{"formula": "ordered AlP0.75As0.25", "sg": "Amm2", "case": "Mg replacing Al (MgAl) (next to 4 P), (001)-oriented, in-plane biaxial strain of -1.2%, 1 of 16 sites doped", "xc": "PET-MAD-S 1.6 (machine-learned potential)", "ΔE_sub [eV]": 0.7}
{"formula": "TaNb5As3P3", "sg": "C2", "case": "Se substituting for P (next to 6 Nb), 1 in 9", "xc": "PBEsol", "ΔE_sub [eV]": 0.5}